TlCdFBr2 (P21/m), sheet, 1 layer by DFT-HSE06 => EA 2.9 eV
Mo1 Ru1 Ta1 V1 (P4mm, tetragonal), neutral antisite vanadium on the Ru sublattice, 32 atoms/cell by DFT-HSE06 => N(E) within ~0.4 eV of EF 0.399 states/eV per atom